DFT results

formula  symmetry  method  result
MgAg₇Zn₄  P1̄  r²SCAN  average net Bader charge per Mg atom 1.57 e; average net Bader charge per Ag atom -0.35 e; average net Bader charge per Zn atom 0.22 e
MnPt3O6  Cmmm  HSE06  calculated direct gap E_g^dir 1.29 eV; calculated band gap with SOC 1.21 eV